| Crystal | Space group | Case | Theory | Remark | Result |
|---|---|---|---|---|---|
| TaNb2VO10 | Pm | -1.5% strain applied along the [100] axis | r²SCAN+D3(BJ) | doubtful | mean electron mass 1.55 m_e |
| LuNi2B2C | I4/mmm | - | LDA | - | density of states within about 0.2 eV of the Fermi level 0.486 states/eV per atom |
| MgZn2Te3 | P63mc | on the lattice of CdZn2Te3 | r2SCAN | - | mean electron mass 0.13 m_e |
| Al4NbRu5 | P4/m | sheared by +3% between the [110] and [001] axes | CHGNet 0.3.0 (machine-learned potential) | - | energy relative to the unstrained cell 1.762 meV/atom; shear stress 1.344 GPa |
| ScTaO4 | Cmmm | -1.2% biaxial strain in the (001) plane | PBE | - | longest distance from O to its first shell of neighbours 2.148 Å; strain normal to the (001) plane 0.711 % |
| WMo7Ir5Pt3 | Pm | - | MACE-MPA-0 (machine-learned potential) | - | lowest optical phonon at the zone centre (negative if imaginary) 68.73 cm⁻¹ |
| 15R-SiC | - | (0001) in-plane biaxial strain of +1%, no out-of-plane cell relaxation | r2SCAN | - | mean distance to the nearest neighbour 1.895 Å; shortest distance from C to its first shell of neighbours 1.892 Å; longest distance from C to its first shell of neighbours 1.901 Å |
| GeSe | - | two-dimensional crystal, ε_biax = -1.5% in plane | HSE06 | - | theoretical band gap 1.3 eV |
| Ta2Br | C2/m | keeping the Ta2Cl lattice | r2SCAN | - | mean distance to the nearest neighbour 2.638 Å; mean distance from the Br site to its 12 nearest neighbours 2.985 Å |
| Ti6ZnSn | P-6m2 | +1% (11-20) biaxial strain | PBEsol | - | lattice constant a 5.749 Å; lattice constant c 4.717 Å; density 5.851 g/cm³; mean distance to the nearest neighbour 2.832 Å; shortest distance from Ti to its first shell of neighbours 2.826 Å; longest distance from Ti to its first shell of neighbours 2.906 Å |
| ScIn2GaO6 | R3 | -3% (0001) biaxial strain | PBE | - | theoretical band gap 2.5 eV |
| PtNi3Si4 | Pm | at a pressure of 7.5 GPa | PBE | - | lattice constant a 5.210 Å; lattice constant b 3.396 Å; lattice constant c 5.657 Å; density 8.021 g/cm³; mean distance to the nearest neighbour 2.297 Å; shortest distance from Pt to its first shell of neighbours 2.368 Å |
| Li2NbBiSe6 | R-3 | at a pressure of 3 GPa | CHGNet 0.3.0 (machine-learned potential) | - | volume 23 Å³/atom |
| ordered Mg0.5Cd0.5ZnSiO4 | C2 | -1.5% (010) biaxial strain | r2SCAN | - | lattice constant a 9.505 Å; lattice constant b 7.206 Å; lattice constant c 6.484 Å; density 4.484 g/cm³; mean distance to the nearest neighbour 1.741 Å; shortest distance from Cd to its first shell of neighbours 2.131 Å |
| Pt2NiSb2 | Ibam | - | PBE | - | largest spin moment on one atom 0.000 μB |
| NbZrCrN3 | P3m1 | - | MACE-MPA-0 (machine-learned potential) | - | bulk modulus 257 GPa |